Simulation summary

Formula	Space group	Functional	Result
monoclinic Co2SnAs	P21/c	r2SCAN meta-GGA	cell volume per atom 14.6 Å^3/atom
rhombohedral Ti3RuSe6	R-3	HSE06 hybrid DFT	theoretical Eg^dir 0.26 eV
Sr2PtScO6	Fm-3m	r2SCAN meta-GGA	formation energy from the elements -2.51 eV/atom
orthorhombic Pt2RhGa	Fmmm	r2SCAN meta-GGA	DOS(EF) 0.63 per eV per atom
orthorhombic La4PdSn8	Pmm2	r2SCAN meta-GGA	shear modulus G 32.6 GPa; Young's modulus 82.3 GPa; ν 0.26; density 7.17 g/cm³; hydrostatic bulk modulus 56.0 GPa; elastic anisotropy (universal index) 0.79
tetragonal Mg2Ir2Zn	P4/mbm	r2SCAN meta-GGA	DOS(EF) 0.50 per eV per atom
W2Rh2Pt	C2/c	r2SCAN meta-GGA	average QTAIM charge of W 0.87 e; average QTAIM charge of Rh -0.46 e; average QTAIM charge of Pt -0.83 e
trigonal ScAl2Ge2	P-3m1	r2SCAN meta-GGA	formation energy from the elements -0.38 eV/atom
monoclinic SrRhPdBi2	P21/m	r2SCAN+rVV10	unscreened plasma energy of the conduction electrons 3.99 eV; lowest of the three principal unscreened plasma energies 1.65 eV; energy of the lowest plasmon mode 11.04 eV; quasi-static Q_LSPR (−ε1/ε2) at 633 nm 0.37; solar absorptance of an opaque sample 42 %; visible transmittance T_vis at a film thickness of 10 nm 41 %
orthorhombic Zr2Rh3Ir3	Pmmm	r2SCAN meta-GGA	absorption cross section per unit volume of a small sphere in water from 400 to 700 nm 11 μm²/μm³; absorption cross section per unit volume of a small sphere in water from 700 to 1350 nm 3.7 μm²/μm³
monoclinic Ca6Sb2PS	P21/c	r2SCAN+rVV10	resistivity–mean free path product along the worst axis 215 ×10⁻¹⁶ Ω m²; transport spin polarization 99 %
hexagonal PdCu6Sn	P-6m2	r2SCAN meta-GGA	bulk elastic modulus 148 GPa